Relaxed structures from a DFT study of HCOOH adsorbed on Mo(321) precovered with 2.4 (Cp) per nm²

They can include metastable forms and reference structures, such as a clean host or a free molecule. Learned potentials proposed many of the starting structures, and made any amorphous part.

A slab (C21H22Mo99O2), relaxed in rev-vdW-DF2 with the first 45 atoms held:
144
Lattice="13.6343 0 0 -5.9991 12.2436 0 0 0 25" pbc="T T F"
Mo 0 0 6
Mo 2.363 1.36 6
Mo 4.727 2.721 6
Mo 7.09 4.081 6
Mo 9.453 5.442 6
Mo -1.818 6.802 6
Mo 0.545 8.162 6
Mo 2.909 9.523 6
Mo 5.272 10.883 6
Mo 9.271 0.291 6.841
Mo 11.635 1.652 6.841
Mo 0.364 3.012 6.841
Mo 2.727 4.373 6.841
Mo 5.09 5.733 6.841
Mo 7.453 7.093 6.841
Mo -3.818 8.454 6.841
Mo -1.454 9.814 6.841
Mo 0.909 11.175 6.841
Mo 4.908 0.583 7.683
Mo 7.272 1.943 7.683
Mo 9.635 3.304 7.683
Mo -1.636 4.664 7.683
Mo 0.727 6.025 7.683
Mo 3.09 7.385 7.683
Mo 5.454 8.745 7.683
Mo 7.817 10.106 7.683
Mo -3.454 11.466 7.683
Mo 0.545 0.875 8.525
Mo 2.909 2.235 8.525
Mo 5.272 3.595 8.525
Mo 7.635 4.956 8.525
Mo 9.998 6.316 8.525
Mo -1.272 7.677 8.525
Mo 1.091 9.037 8.525
Mo 3.454 10.397 8.525
Mo 5.817 11.758 8.525
Mo 9.817 1.166 9.366
Mo 12.18 2.526 9.366
Mo 0.909 3.887 9.366
Mo 3.272 5.247 9.366
Mo 5.636 6.608 9.366
Mo 7.999 7.968 9.366
Mo -3.272 9.328 9.366
Mo -0.909 10.689 9.366
Mo 1.454 12.049 9.366
Mo 3.091 0.112 10.219
Mo 5.452 1.468 10.222
Mo 7.825 2.837 10.211
Mo 10.188 4.204 10.22
Mo -1.089 5.569 10.221
Mo 1.269 6.918 10.246
Mo 3.62 8.265 10.235
Mo 5.994 9.639 10.204
Mo -5.281 10.999 10.211
Mo 5.842 4.479 11.036
Mo 1.632 9.934 11.049
Mo 12.37 0.412 11.05
Mo 1.103 1.781 11.069
Mo 3.476 3.126 11.066
Mo 8.206 5.856 11.068
Mo -3.075 7.226 11.086
Mo -0.701 8.581 11.064
Mo 4.022 11.292 11.055
Mo 7.999 0.693 11.856
Mo 10.374 2.069 11.904
Mo -0.917 3.439 11.878
Mo 1.459 4.765 11.858
Mo 3.838 6.104 11.872
Mo 6.181 7.486 11.863
Mo 8.518 8.865 11.864
Mo -2.732 10.232 11.883
Mo -0.386 11.591 11.907
Mo 8.398 3.687 12.746
Mo 4.2 9.142 12.716
Mo -4.682 11.838 12.749
Mo 3.645 0.977 12.789
Mo 6.037 2.349 12.758
Mo 10.736 5.054 12.8
Mo -0.503 6.431 12.844
Mo 1.866 7.807 12.849
Mo 6.538 10.511 12.766
Mo -2.645 8.116 13.45
Mo -0.263 9.428 13.444
Mo 12.903 1.244 13.476
Mo 1.579 2.604 13.496
Mo 3.951 3.942 13.484
Mo 6.353 5.387 13.533
Mo 2.18 10.86 13.506
Mo 4.505 12.135 13.539
Mo 8.673 6.698 13.575
Mo -4.554 9.741 14.216
Mo 6.237 0.155 14.293
Mo 8.571 1.602 14.278
Mo 10.932 2.981 14.301
Mo -0.371 4.313 14.305
Mo 2.138 5.47 14.287
Mo 4.458 6.898 14.305
Mo 6.717 8.401 14.288
Mo -2.232 11.064 14.507
C 0.448 7.747 14.876
C -0.399 6.51 15.246
H -0.065 8.694 15.3
H 0.183 0.238 15.501
C 1.784 7.536 15.497
C 3.403 11.179 15.539
C -0.065 2.247 15.618
C 7.508 5.738 15.61
O 13.082 0.868 15.723
H -1.373 6.753 15.705
H 2.473 8.365 15.678
C 6.024 5.81 15.817
H 3.952 10.273 15.811
C 1.926 11.247 15.783
C 9.961 0.257 15.889
O -1.145 3.073 15.9
H 8.044 4.825 15.876
C 0.535 5.627 16.048
C 8.061 7.052 15.965
H 2.216 0.872 16.097
C 7.64 0.41 16.217
H 11 0.398 16.191
C 5.732 7.224 16.23
C 2.833 0.002 16.284
H 0.754 2.38 16.348
H 5.545 4.976 16.34
C 1.768 6.35 16.3
H 9.1 7.19 16.276
H 1.484 10.403 16.325
C 8.908 1.104 16.402
C 7.003 7.918 16.43
C -3.602 10.876 16.386
C 4.239 0.039 16.497
H -4.649 10.549 16.511
H 4.818 0.96 16.561
C -2.442 10.086 16.703
H 0.165 4.926 16.802
C -1.32 10.945 16.766
H 6.82 0.658 16.896
H 4.879 7.474 16.877
H -2.433 9.013 16.878
H -0.313 10.64 17.032
H 9.062 1.942 17.082
H 2.476 6.122 17.098
H 7.142 8.769 17.098

A slab (C21H22Mo99O2), relaxed in rev-vdW-DF2 with the first 45 atoms held:
144
Lattice="13.6343 0 0 -5.9991 12.2436 0 0 0 25" pbc="T T F"
Mo 0 0 6
Mo 2.363 1.36 6
Mo 4.727 2.721 6
Mo 7.09 4.081 6
Mo 9.453 5.442 6
Mo -1.818 6.802 6
Mo 0.545 8.162 6
Mo 2.909 9.523 6
Mo 5.272 10.883 6
Mo 9.271 0.291 6.841
Mo 11.635 1.652 6.841
Mo 0.364 3.012 6.841
Mo 2.727 4.373 6.841
Mo 5.09 5.733 6.841
Mo 7.453 7.093 6.841
Mo -3.818 8.454 6.841
Mo -1.454 9.814 6.841
Mo 0.909 11.175 6.841
Mo 4.908 0.583 7.683
Mo 7.272 1.943 7.683
Mo 9.635 3.304 7.683
Mo -1.636 4.664 7.683
Mo 0.727 6.025 7.683
Mo 3.09 7.385 7.683
Mo 5.454 8.745 7.683
Mo 7.817 10.106 7.683
Mo -3.454 11.466 7.683
Mo 0.545 0.875 8.525
Mo 2.909 2.235 8.525
Mo 5.272 3.595 8.525
Mo 7.635 4.956 8.525
Mo 9.998 6.316 8.525
Mo -1.272 7.677 8.525
Mo 1.091 9.037 8.525
Mo 3.454 10.397 8.525
Mo 5.817 11.758 8.525
Mo 9.817 1.166 9.366
Mo 12.18 2.526 9.366
Mo 0.909 3.887 9.366
Mo 3.272 5.247 9.366
Mo 5.636 6.608 9.366
Mo 7.999 7.968 9.366
Mo -3.272 9.328 9.366
Mo -0.909 10.689 9.366
Mo 1.454 12.049 9.366
Mo 3.097 0.118 10.233
Mo 5.463 1.473 10.223
Mo 7.81 2.841 10.233
Mo 10.183 4.193 10.23
Mo -1.09 5.552 10.227
Mo 1.273 6.918 10.213
Mo 3.631 8.273 10.192
Mo 6.001 9.642 10.199
Mo -5.261 11.002 10.222
Mo 1.119 1.776 11.037
Mo 12.383 0.431 11.077
Mo 3.484 3.133 11.062
Mo 5.834 4.503 11.081
Mo 8.204 5.857 11.07
Mo -3.055 7.22 11.055
Mo -0.696 8.584 11.068
Mo 1.671 9.941 11.069
Mo 4.027 11.325 11.073
Mo 7.986 0.671 11.92
Mo 10.361 2.085 11.882
Mo -0.921 3.4 11.927
Mo 1.467 4.762 11.857
Mo 3.819 6.157 11.889
Mo 6.175 7.505 11.867
Mo 8.541 8.848 11.896
Mo -2.745 10.197 11.912
Mo -0.366 11.575 11.898
Mo 4.21 9.133 12.688
Mo 6.637 10.512 12.724
Mo 3.699 0.954 12.752
Mo 5.999 2.34 12.792
Mo 8.397 3.674 12.762
Mo 10.743 5.046 12.761
Mo -0.525 6.399 12.778
Mo 1.817 7.76 12.761
Mo -4.713 11.901 12.75
Mo 8.713 6.736 13.431
Mo -2.582 8.027 13.445
Mo 12.847 1.261 13.451
Mo 1.641 2.668 13.505
Mo 4.003 3.991 13.549
Mo 6.333 5.394 13.481
Mo -0.192 9.421 13.466
Mo 2.116 10.745 13.5
Mo 4.572 12.13 13.523
Mo 8.572 1.511 14.197
Mo -2.183 10.975 14.207
Mo -0.298 4.245 14.316
Mo 2.017 5.666 14.269
Mo 4.403 7.041 14.305
Mo 6.575 8.432 14.261
Mo -4.622 9.68 14.449
Mo 6.18 0.076 14.504
Mo 10.836 2.962 14.507
O 3.983 10.274 14.628
C 4.669 9.304 15.434
C 2.913 2.974 15.523
H 2.759 8.616 15.534
H 9.76 5.561 15.746
H 3.453 2.057 15.752
C 1.44 3.05 15.787
C 3.484 4.286 15.874
O 3.641 8.354 15.928
C 10.211 4.618 16.044
H -1.292 5.205 16.146
C -2.019 4.38 16.2
C 1.173 4.45 16.244
H 4.525 4.425 16.18
H 6.97 11.137 16.236
H -4.223 12.225 16.247
C 7.365 0.821 16.323
H 0.985 2.208 16.322
H 5.045 9.817 16.341
C 7.901 10.585 16.343
C -4.438 11.162 16.336
H 8.298 1.386 16.436
C 9.52 3.446 16.448
C 2.44 5.147 16.384
C 6.033 1.349 16.485
H 5.76 2.399 16.469
H 8.438 3.379 16.52
C 8.037 9.161 16.49
C -3.479 10.099 16.459
H 2.151 10.96 16.51
C 1.299 11.634 16.467
C -4.196 8.861 16.572
H -2.41 10.205 16.645
C 5.161 0.246 16.688
C 11.782 3.054 16.735
H 7.228 8.45 16.701
C -0.06 11.289 16.678
H -3.756 7.886 16.764
H -0.416 10.276 16.847
H 4.096 0.314 16.898
C 10.494 2.479 16.861
H -0.92 2.581 17.028
H 0.395 4.68 16.973
H 2.608 5.993 17.052
H 10.297 1.476 17.232

A slab (C21H22Mo99O2), relaxed in rev-vdW-DF2 with the first 45 atoms held:
144
Lattice="13.6343 0 0 -5.9991 12.2436 0 0 0 25" pbc="T T F"
Mo 0 0 6
Mo 2.363 1.36 6
Mo 4.727 2.721 6
Mo 7.09 4.081 6
Mo 9.453 5.442 6
Mo -1.818 6.802 6
Mo 0.545 8.162 6
Mo 2.909 9.523 6
Mo 5.272 10.883 6
Mo 9.271 0.291 6.841
Mo 11.635 1.652 6.841
Mo 0.364 3.012 6.841
Mo 2.727 4.373 6.841
Mo 5.09 5.733 6.841
Mo 7.453 7.093 6.841
Mo -3.818 8.454 6.841
Mo -1.454 9.814 6.841
Mo 0.909 11.175 6.841
Mo 4.908 0.583 7.683
Mo 7.272 1.943 7.683
Mo 9.635 3.304 7.683
Mo -1.636 4.664 7.683
Mo 0.727 6.025 7.683
Mo 3.09 7.385 7.683
Mo 5.454 8.745 7.683
Mo 7.817 10.106 7.683
Mo -3.454 11.466 7.683
Mo 0.545 0.875 8.525
Mo 2.909 2.235 8.525
Mo 5.272 3.595 8.525
Mo 7.635 4.956 8.525
Mo 9.998 6.316 8.525
Mo -1.272 7.677 8.525
Mo 1.091 9.037 8.525
Mo 3.454 10.397 8.525
Mo 5.817 11.758 8.525
Mo 9.817 1.166 9.366
Mo 12.18 2.526 9.366
Mo 0.909 3.887 9.366
Mo 3.272 5.247 9.366
Mo 5.636 6.608 9.366
Mo 7.999 7.968 9.366
Mo -3.272 9.328 9.366
Mo -0.909 10.689 9.366
Mo 1.454 12.049 9.366
Mo 3.083 0.12 10.209
Mo 5.453 1.48 10.211
Mo 7.813 2.839 10.233
Mo 10.173 4.194 10.216
Mo -1.094 5.555 10.22
Mo 1.282 6.921 10.213
Mo 3.64 8.274 10.218
Mo 6 9.634 10.22
Mo -5.27 10.989 10.215
Mo 1.115 1.771 11.027
Mo 5.813 4.496 11.049
Mo 12.381 0.422 11.071
Mo 3.481 3.145 11.079
Mo 8.206 5.849 11.065
Mo -3.081 7.201 11.056
Mo -0.705 8.572 11.063
Mo 1.659 9.94 11.072
Mo 4.034 11.303 11.083
Mo -0.379 11.598 11.85
Mo 8.015 0.7 11.888
Mo 10.35 2.061 11.921
Mo -0.912 3.41 11.859
Mo 1.449 4.775 11.869
Mo 3.824 6.146 11.91
Mo 6.188 7.489 11.877
Mo 8.576 8.84 11.889
Mo -2.717 10.209 11.851
Mo 3.657 0.989 12.741
Mo 8.355 3.704 12.741
Mo -0.525 6.416 12.734
Mo 6.028 2.348 12.768
Mo 10.755 5.06 12.777
Mo 1.822 7.781 12.766
Mo 4.239 9.131 12.778
Mo 6.684 10.48 12.775
Mo -4.687 11.896 12.755
Mo 12.854 1.239 13.446
Mo 1.594 2.669 13.511
Mo 6.325 5.367 13.501
Mo -0.197 9.43 13.549
Mo 2.078 10.841 13.466
Mo 4.594 12.072 13.509
Mo 3.94 3.98 13.581
Mo 8.7 6.697 13.557
Mo -2.522 8.107 13.56
Mo 6.193 0.229 14.208
Mo 10.922 2.881 14.228
Mo -2.166 11.144 14.246
Mo -0.38 4.19 14.287
Mo 1.999 5.676 14.276
Mo 6.818 8.365 14.312
Mo -4.439 9.698 14.304
Mo 4.373 7.129 14.37
Mo 8.537 1.469 14.461
O 3.77 10.338 14.572
C 4.006 9.131 15.399
C 7.654 5.683 15.497
H 2.201 8.456 15.523
C 2.606 2.96 15.63
C -1.217 8.639 15.584
H 8.28 4.813 15.677
C 1.127 3.065 15.794
C 6.189 5.645 15.765
C -2.704 8.635 15.805
H 3.121 2.034 15.891
C 8.13 7.002 15.923
H -0.648 7.759 15.896
C 3.177 4.258 15.99
C -0.736 9.984 15.952
H 4.783 9.458 16.112
C 0.86 4.487 16.201
O 2.854 8.861 16.162
C -3.074 10.037 16.204
H 0.608 2.238 16.289
H 4.198 4.361 16.344
H 5.804 4.763 16.282
C 5.819 6.994 16.256
H 9.147 7.146 16.265
H 0.291 10.173 16.273
C 9.39 2.405 16.419
C 2.137 5.148 16.433
H -3.049 7.814 16.441
C -1.841 10.787 16.412
C 8.563 0.243 16.523
H 10.768 0.62 16.536
C 9.754 1.013 16.481
C 7.444 1.141 16.498
C 7.953 2.478 16.457
H 7.347 3.373 16.513
C 7.031 7.765 16.46
H 10.077 3.253 16.562
H 2.516 11.402 16.584
H 6.399 0.876 16.699
H -0.02 4.767 16.799
H -3.95 10.261 16.829
H 4.947 7.172 16.9
H -1.751 11.673 17.043
H 2.286 6.016 17.077
H 7.139 8.606 17.145

A slab (C21H22Mo99O2), relaxed in rev-vdW-DF2 with the first 45 atoms held:
144
Lattice="13.6343 0 0 -5.9991 12.2436 0 0 0 25" pbc="T T F"
Mo 0 0 6
Mo 2.363 1.36 6
Mo 4.727 2.721 6
Mo 7.09 4.081 6
Mo 9.453 5.442 6
Mo -1.818 6.802 6
Mo 0.545 8.162 6
Mo 2.909 9.523 6
Mo 5.272 10.883 6
Mo 9.271 0.291 6.841
Mo 11.635 1.652 6.841
Mo 0.364 3.012 6.841
Mo 2.727 4.373 6.841
Mo 5.09 5.733 6.841
Mo 7.453 7.093 6.841
Mo -3.818 8.454 6.841
Mo -1.454 9.814 6.841
Mo 0.909 11.175 6.841
Mo 4.908 0.583 7.683
Mo 7.272 1.943 7.683
Mo 9.635 3.304 7.683
Mo -1.636 4.664 7.683
Mo 0.727 6.025 7.683
Mo 3.09 7.385 7.683
Mo 5.454 8.745 7.683
Mo 7.817 10.106 7.683
Mo -3.454 11.466 7.683
Mo 0.545 0.875 8.525
Mo 2.909 2.235 8.525
Mo 5.272 3.595 8.525
Mo 7.635 4.956 8.525
Mo 9.998 6.316 8.525
Mo -1.272 7.677 8.525
Mo 1.091 9.037 8.525
Mo 3.454 10.397 8.525
Mo 5.817 11.758 8.525
Mo 9.817 1.166 9.366
Mo 12.18 2.526 9.366
Mo 0.909 3.887 9.366
Mo 3.272 5.247 9.366
Mo 5.636 6.608 9.366
Mo 7.999 7.968 9.366
Mo -3.272 9.328 9.366
Mo -0.909 10.689 9.366
Mo 1.454 12.049 9.366
Mo 3.097 0.119 10.228
Mo 5.451 1.474 10.23
Mo 7.817 2.834 10.221
Mo 10.181 4.197 10.219
Mo -1.097 5.566 10.216
Mo 1.281 6.917 10.222
Mo 3.637 8.272 10.226
Mo 6.001 9.64 10.206
Mo -5.278 11.002 10.214
Mo 5.833 4.488 11.043
Mo 1.657 9.942 11.023
Mo 12.369 0.407 11.052
Mo 1.108 1.788 11.08
Mo 3.472 3.135 11.09
Mo 8.204 5.85 11.06
Mo -3.083 7.227 11.077
Mo -0.701 8.589 11.056
Mo 4.024 11.292 11.061
Mo 8.002 0.686 11.863
Mo 10.378 2.067 11.914
Mo -0.915 3.426 11.871
Mo 1.454 4.795 11.888
Mo 3.807 6.111 11.922
Mo 6.183 7.486 11.867
Mo 8.523 8.855 11.867
Mo -2.732 10.228 11.876
Mo -0.376 11.573 11.925
Mo 8.388 3.688 12.748
Mo -0.517 6.441 12.725
Mo 1.84 7.799 12.738
Mo 4.204 9.118 12.734
Mo 3.655 0.978 12.796
Mo 6.014 2.352 12.777
Mo 10.732 5.056 12.806
Mo 6.542 10.497 12.776
Mo -4.671 11.841 12.751
Mo -0.227 9.432 13.417
Mo 12.913 1.197 13.479
Mo 1.568 2.646 13.518
Mo 3.924 3.97 13.465
Mo 6.358 5.382 13.522
Mo -2.565 8.107 13.452
Mo 2.17 10.827 13.52
Mo 4.505 12.116 13.537
Mo 8.688 6.688 13.561
Mo -0.378 4.299 14.195
Mo -4.532 9.722 14.197
Mo 6.232 0.151 14.307
Mo 8.575 1.593 14.273
Mo 10.935 2.946 14.289
Mo 4.408 6.952 14.298
Mo 6.732 8.386 14.295
Mo 1.902 5.689 14.48
Mo -2.227 11.049 14.507
H 0.178 0.123 15.471
C 0.038 2.151 15.527
C 3.422 11.173 15.54
C 7.583 5.702 15.559
O 13.123 0.797 15.72
O -1.008 3.034 15.807
H 8.121 4.786 15.81
C 6.107 5.775 15.802
H 0.516 8.056 15.798
H 3.978 10.27 15.805
C 1.947 11.229 15.79
C 9.975 0.252 15.889
C 8.147 7.018 15.905
C 1.087 7.174 16.08
C 7.654 0.395 16.219
H 11.015 0.399 16.186
H 2.228 0.778 16.188
H 0.868 2.279 16.247
H 9.188 7.148 16.215
C 5.827 7.177 16.248
H 3.157 7.986 16.235
H 5.651 4.924 16.318
C 2.503 7.109 16.271
H 1.523 10.386 16.346
C -3.136 12.156 16.329
C 8.919 1.094 16.401
C 0.538 5.89 16.387
C 7.095 7.872 16.416
C -3.557 10.78 16.399
H -0.526 5.658 16.466
H -4.598 10.44 16.524
C -1.727 12.201 16.518
H 4.845 0.88 16.603
C 2.825 5.784 16.724
C -2.385 9.991 16.669
C -1.269 10.858 16.735
C 1.622 5.04 16.781
H -2.361 8.913 16.809
H 6.837 0.639 16.904
H 5.021 7.419 16.944
H 3.802 5.416 17.021
H -0.256 10.553 16.975
H 9.07 1.936 17.078
H 1.535 4.008 17.107
H 7.246 8.708 17.1

A slab (C21H22Mo99O2), relaxed in rev-vdW-DF2 with the first 45 atoms held:
144
Lattice="13.6343 0 0 -5.9991 12.2436 0 0 0 25" pbc="T T F"
Mo 0 0 6
Mo 2.363 1.36 6
Mo 4.727 2.721 6
Mo 7.09 4.081 6
Mo 9.453 5.442 6
Mo -1.818 6.802 6
Mo 0.545 8.162 6
Mo 2.909 9.523 6
Mo 5.272 10.883 6
Mo 9.271 0.291 6.841
Mo 11.635 1.652 6.841
Mo 0.364 3.012 6.841
Mo 2.727 4.373 6.841
Mo 5.09 5.733 6.841
Mo 7.453 7.093 6.841
Mo -3.818 8.454 6.841
Mo -1.454 9.814 6.841
Mo 0.909 11.175 6.841
Mo 4.908 0.583 7.683
Mo 7.272 1.943 7.683
Mo 9.635 3.304 7.683
Mo -1.636 4.664 7.683
Mo 0.727 6.025 7.683
Mo 3.09 7.385 7.683
Mo 5.454 8.745 7.683
Mo 7.817 10.106 7.683
Mo -3.454 11.466 7.683
Mo 0.545 0.875 8.525
Mo 2.909 2.235 8.525
Mo 5.272 3.595 8.525
Mo 7.635 4.956 8.525
Mo 9.998 6.316 8.525
Mo -1.272 7.677 8.525
Mo 1.091 9.037 8.525
Mo 3.454 10.397 8.525
Mo 5.817 11.758 8.525
Mo 9.817 1.166 9.366
Mo 12.18 2.526 9.366
Mo 0.909 3.887 9.366
Mo 3.272 5.247 9.366
Mo 5.636 6.608 9.366
Mo 7.999 7.968 9.366
Mo -3.272 9.328 9.366
Mo -0.909 10.689 9.366
Mo 1.454 12.049 9.366
Mo 3.09 0.113 10.191
Mo 5.451 1.471 10.208
Mo 7.824 2.837 10.221
Mo 10.186 4.192 10.222
Mo -1.08 5.556 10.236
Mo 1.273 6.924 10.225
Mo 3.63 8.279 10.234
Mo 5.995 9.637 10.227
Mo -5.268 10.999 10.213
Mo -3.067 7.205 11.018
Mo 12.388 0.418 11.066
Mo 1.132 1.775 11.07
Mo 3.486 3.157 11.06
Mo 5.838 4.511 11.06
Mo 8.219 5.863 11.066
Mo -0.7 8.588 11.08
Mo 1.642 9.943 11.095
Mo 4.028 11.299 11.067
Mo 8.003 0.688 11.894
Mo 10.344 2.038 11.912
Mo -0.902 3.408 11.903
Mo 1.441 4.761 11.927
Mo 3.813 6.157 11.891
Mo 6.157 7.492 11.91
Mo 8.56 8.848 11.852
Mo -2.733 10.233 11.873
Mo -0.386 11.589 11.914
Mo 6.083 2.335 12.729
Mo -0.538 6.402 12.742
Mo 3.632 1.018 12.759
Mo 8.372 3.706 12.76
Mo 10.788 5.041 12.775
Mo 1.842 7.763 12.787
Mo 4.174 9.141 12.774
Mo 6.587 10.472 12.77
Mo -4.695 11.825 12.766
Mo 12.897 1.239 13.446
Mo 6.338 5.348 13.449
Mo 8.692 6.706 13.449
Mo 1.603 2.551 13.469
Mo 4.018 4.031 13.473
Mo -2.573 8.111 13.47
Mo 2.153 10.837 13.46
Mo 4.514 12.114 13.452
Mo -0.228 9.433 13.583
Mo 6.11 0.284 14.244
Mo 10.91 2.854 14.206
Mo 1.986 5.599 14.222
Mo 6.827 8.326 14.223
Mo -4.506 9.654 14.328
Mo -2.209 11.05 14.371
Mo 8.491 1.505 14.479
Mo -0.329 4.128 14.51
Mo 4.326 6.996 14.487
C 3.55 1.648 15.016
H 5.156 2.794 15.285
O 4.346 0.602 15.508
O 4.184 2.919 15.474
C -1.439 8.254 15.533
H 2.593 1.657 15.593
H -0.876 7.343 15.707
C -2.914 8.281 15.762
C -0.91 9.555 15.971
H 4.163 9.674 16.023
H -3.413 7.397 16.167
C 5.537 7.903 16.238
C 4.285 8.615 16.233
C 7.83 2.719 16.349
C 9.259 2.772 16.321
H 7.172 3.58 16.262
H 9.823 3.711 16.297
C -3.232 9.634 16.297
H 0.131 9.718 16.266
H 2.259 3.947 16.402
C 1.178 4.084 16.41
C 0.455 5.325 16.409
H 6.541 8.393 16.355
C 9.755 1.439 16.534
H 0.882 6.328 16.467
C 3.261 7.686 16.536
C -1.985 10.334 16.504
H 10.793 1.126 16.624
C 7.438 1.358 16.57
H 0.471 1.968 16.623
C 0.234 3.026 16.551
C -0.94 5.018 16.576
C 5.263 6.534 16.599
H 2.204 7.93 16.596
C 8.634 0.574 16.668
C -1.066 3.601 16.687
H -1.744 5.739 16.684
H 6.428 1.015 16.805
H 6.01 5.764 16.774
C 3.858 6.405 16.767
H -4.094 9.827 16.95
H 2.681 11.747 16.852
H 11.686 3.063 17.011
H 3.348 5.51 17.106
H -1.867 11.219 17.126
